DFT results

According to r²SCAN, La$_{2}$Ni$_{11}$Sn$_{6}$ (R-3m) has a theoretical density of 8.78 g/cm3, an energy above the convex hull of competing phases of 170 meV per atom, a cohesion energy of 4.33 eV/atom and a DOS at the Fermi level of 0.64 per eV per atom.
At the r²SCAN+rVV10 level, Al$_{2}$TeS$_{2}$ (I4$_{1}$md) shows a theoretical density of 3.24 g/cm3, an energy above the convex hull of competing phases of -8 meV per atom and a cohesion energy of 4.25 eV/atom.
According to r²SCAN, Sr$_{6}$Mn$_{5}$Re$_{6}$O$_{32}$ (R-3) has a theoretical density of 5.94 g/cm3, an energy above the convex hull of competing phases of 53 meV per atom, a cohesion energy of 5.58 eV/atom and a DOS at the Fermi level of 0.10 per eV per atom.
At the r²SCAN+rVV10 level, La$_{2}$PBr$_{2}$ (P-3m1) shows a theoretical density of 4.95 g/cm3, an energy above the convex hull of competing phases of -16 meV per atom, a cohesion energy of 5.07 eV/atom and a DOS at the Fermi level of 0.33 per eV per atom.
At the r²SCAN+rVV10 level, RbNbTeO$_{6}$ (P312) shows a theoretical density of 4.46 g/cm3 and a cohesion energy of 5.04 eV/atom.
According to r²SCAN, NaZnAs (P6$_{3}$/mmc) has a theoretical density of 4.17 g/cm3, an energy above the convex hull of competing phases of -94 meV per atom and a cohesion energy of 2.35 eV/atom.
At the r²SCAN level, Tm$_{2}$In (Cmmm) shows a theoretical density of 9.31 g/cm3, an energy above the convex hull of competing phases of 82 meV per atom and a DOS at the Fermi level of 0.92 per eV per atom.
At the r²SCAN level, Ca$_{7}$Gd$_{2}$O$_{10}$ (R-3m) shows a theoretical density of 4.51 g/cm3, an energy above the convex hull of competing phases of 79 meV per atom and a cohesion energy of 5.96 eV/atom.
According to r²SCAN+rVV10, Cs$_{2}$ZnSnO$_{4}$ (I-4) has a theoretical density of 5.57 g/cm3, an energy above the convex hull of competing phases of 53 meV per atom and a cohesion energy of 4.00 eV/atom.
According to rev-vdW-DF2, Sr$_{2}$SbI$_{3}$ (C2/m) has a theoretical density of 4.11 g/cm3 and an energy above the convex hull of competing phases of 150 meV per atom.
At the r²SCAN level, HgTa$_{2}$O$_{6}$ (Fm-3m) shows a theoretical density of 8.95 g/cm3, a cohesion energy of 6.08 eV/atom and a DOS at the Fermi level of 0.153 per eV per atom.
According to r²SCAN, Hf$_{2}$SiO$_{6}$ (P-1) has a theoretical density of 8.38 g/cm3 and a cohesion energy of 7.29 eV/atom.